Calculated properties

zinc-blende CdSe (F-43m), -1.5% uniaxial deformation along [111] by MN15 → theoretical band gap 2.44 eV; vs experiment: unstrained CdSe (sphalerite, F-43m): band gap 1.7 eV (300 K, direct)
CrRu2Pb (R-3m) by SevenNet-l3i5 (machine-learned potential) → elastic Debye temperature 250.1 K